With PBEsol, we obtain for WMo (space group Cmmm) (biaxial ε∥ = +2%, (100) plane) an average volume per atom of 16 Å^3/atom.
Calculations on TaWSe4 (space group P-6m2) (biaxial ε∥ = +1.5%, (0001) plane) with PBE yield a density of states within about 0.2 eV of the Fermi energy of 0.432 states/eV per atom.
Calculations on Pb3SnTi2O9 (space group Pmm2) ((010) biaxial strain, ε∥ = +3.6%, ε⊥ = 0) with PBE (remark: doubtful) yield a hole eff. mass (directional harmonic avg.) of 0.817 m_e.
With SevenNet-0 (machine-learned potential), we obtain for Ba2NaOsO6 (space group Fm-3m) a formation energy per atom of -2.0 eV per atom.
With PET-OMat-S+D3(BJ) (machine-learned potential), we obtain for Al3InN4 (space group R-3m) (at a pressure of 20 GPa) an average volume per atom of 9 Å^3/atom.
With PBE, we obtain for Sr3CuFe2O6 (space group P4/mmm) a lattice parameter a of 3.944 angstrom, a c-axis lattice parameter of 10.63 angstrom, a volumetric mass density of 5.367 g cm⁻³ and a ⟨dNN⟩ of 2.131 angstrom.
With PET-OMAD-S (machine-learned potential), we obtain for W3MoO12 (space group Pmm2) (+1.2% uniaxial deformation along [010]) a total energy per atom referenced to zero strain of 1.228 meV per atom and a uniaxial tensile stress (negative in compression) of 2.402 GPa.
With PBEsol, we obtain for SrGa2TiO6 (space group P4/mmm) an electron band mass of 0.95 m_e.
Measurements on SiC (cubic, F-43m) find a smallest direct gap of 6.0 eV (300 K). Calculations on 2H-SiC (space group P63mc) (started as wurtzite) with SCAN yield a calculated lowest direct band-gap energy E_dir of 4.501 eV.
In the lab, TiO2 (I41/amd) shows a band gap of 3.2 eV (anatase, bulk). With HSE06, we obtain for anatase TiO2 (space group I4_1/amd) a calculated electronic band gap of 3.6 eV.
With TPSS, we obtain for BaCuO2 (space group Cmcm) a density of states within about 0.2 eV of the Fermi energy of 0.181 states/eV per atom.
In the lab, Ti5Sn3 (P63/mcm) shows a = 8.04, c = 5.45 Å (D8_8). Calculations on Ti5Sn3 (space group P6_3/mcm) with PBEsol yield a lattice parameter a of 7.971 angstrom, a c-axis lattice parameter of 5.369 angstrom, a volumetric mass density of 6.694 g cm⁻³ and a ⟨dNN⟩ of 2.719 angstrom.
With PBE+D3(BJ), we obtain for Ti4S5Se3 (space group P3m1) (P3m1 ordering, 15% unlike pairs) a volumetric mass density of 4.194 g cm⁻³, a ⟨dNN⟩ of 2.457 angstrom, a lattice parameter a of 3.362 angstrom and a c-axis lattice parameter of 23.81 angstrom.
With r2SCAN+D3(BJ), we obtain for Ga6PAs5 (space group Cm) (biaxial ε∥ = -0.75%, (001) plane) an electron band mass of 0.06 m_e.
Calculations on HfSSe (space group P3m1) with PBE+D3(BJ) yield a bulk modulus B0 of 38 GPa.
With PBE+U, we obtain for NiZn2V6O18 (space group P-1) an average volume per atom of 12 Å^3/atom.
Calculations on WSTe (space group P-6m2) with HSEsol (remark: doubtful: the step to a band edge, which was taken from another method's bands, may not hold here) yield a calculated electronic band gap of 0.0 eV.
With PBE, we obtain for In6PAs3Sb2 (space group P3m1) (-2.4% biaxial strain in the (0001) plane) an average volume per atom of 25 Å^3/atom.
Calculations on PtPdNi2 (space group C2/m) (+2% uniaxial deformation along [100]) with SevenNet-l3i5 (machine-learned potential) yield an average volume per atom of 14 Å^3/atom.
With LAK, we obtain for ZrSn3S4Se4 (space group P3m1) (biaxial ε∥ = +1.2%, (0001) plane) a hole eff. mass (directional harmonic avg.) of 0.330 m_e.
Calculations on Ga5SbP2As4 (space group R3) with MACE-MPA-0 (machine-learned potential) yield a stiffness matrix element C44 of 19.41 GPa.
Calculations on In2PAs (space group P-4m2) with GW (G0W0 from PBE) yield a calculated lowest direct band-gap energy E_dir of 0.777 eV.
Calculations on ZnCd2WN4 (space group Pc) (biaxial ε∥ = -1.5%, (001) plane) with GLLB-SC yield a hole eff. mass (directional harmonic avg.) of 1.468 m_e.
With PBEsol, we obtain for VW3 (space group Cmmm) ((010) biaxial strain, ε∥ = +2.4%, ε⊥ = 0) a density of states within about 0.2 eV of the Fermi energy of 0.506 states/eV per atom, a ⟨vF⟩ of 5.714 10⁵ m/s, a total energy per atom referenced to zero strain of 33.14 meV per atom and an avg. in-plane stress (+ = tension) of 13.92 GPa.